When monoclinic CuCd(SeO3)2 in P2_1/c is calculated with HSE06+D3, the spin moment of Cu is 0.75 μB. We ran r2SCAN+D3 on cubic NbFeSb (niobium iron antimonide) in F-43m and found that its spin moment of Nb is 0.00 μB and its spin moment of Fe is 0.00 μB.